{"formula": "monoclinic Ca3Mg5Zn10", "sg": "Cc", "xc": "r2SCAN meta-GGA", "volumetric mass density [g/cm³]": 4.34, "E_compound − E_competing phases [meV per atom]": 10, "cohesive energy per atom [eV per atom]": 1.86, "DOS(EF) [per eV per atom]": 0.31}
{"formula": "orthorhombic Sr6CaBi2F10", "sg": "Cmmm", "xc": "r2SCAN meta-GGA", "volumetric mass density [g/cm³]": 5.21, "E_compound − E_competing phases [meV per atom]": 8, "cohesive energy per atom [eV per atom]": 4.93, "DOS(EF) [per eV per atom]": 0.07}
{"formula": "cubic Mg4RhCu6Si6", "sg": "Im-3m", "xc": "DFT (PBEsol)", "volumetric mass density [g/cm³]": 5.19, "E_compound − E_competing phases [meV per atom]": 84, "DOS(EF) [per eV per atom]": 0.46}
{"formula": "hexagonal LuPtH", "sg": "P63/mmc", "xc": "r2SCAN+rVV10", "volumetric mass density [g/cm³]": 13.66, "E_compound − E_competing phases [meV per atom]": 411, "cohesive energy per atom [eV per atom]": 4.97}